Calculations on a free-standing HfO2 slab (parent phase: monoclinic P21/c, orientation: (001), cation layers: 5) (zero adsorbate coverage) with r2SCAN on r2SCAN+rVV10 geometries (remark: not checked against measurements) yield a specific surface energy (mean of both faces) of 1.76 J/m², an energy above the bulk monoclinic (P21/c) polymorph of 579.6 meV per cation and a vacuum-level difference ΔE_vac between the two sides (absolute value) of 0.01 eV.

Calculations on a free-standing (011) film of 3 cation layers cut from monoclinic (P21/c) Hf0.5Zr0.5O2 (Hf and Zr in alternate planes, bare) with r2SCAN+rVV10 (remark: not checked against measurements) yield a specific surface energy (mean of both faces) of 1.97 J/m², an energy above the bulk monoclinic (P21/c) polymorph of 1540.9 meV per cation and a vacuum-level difference ΔE_vac between the two sides (absolute value) of 0.75 eV.

Calculations on a free-standing ZrO2 slab (parent phase: cubic Fm-3m, orientation: (111), cation layers: 2) (clean slab with symmetry constraints) with PBEsol on r2SCAN+rVV10 geometries (remark: not checked against measurements; keeps its phase only while its symmetry is held) yield a specific surface energy (mean of both faces) of 0.99 J/m², an energy above the bulk monoclinic (P21/c) polymorph of 833.6 meV per cation and a vacuum-level difference ΔE_vac between the two sides (absolute value) of 0.00 eV.